Simulation summary

Within r2SCAN+rVV10, a surface O atom (bonded to 5 Mg, and to Al of the adsorbate; 0.3 Å above the adsorbate-free surface's top heavy atom) beside intact adsorbed AlMe2(OiPr) on bare MgO(100) (coverage 0.71 per nm²) is found to have a shortest O–Mg bond of 2.15 Å, an O-Mg bond length (max) of 2.41 Å and an O–Al(ads) bond length of 1.83 Å.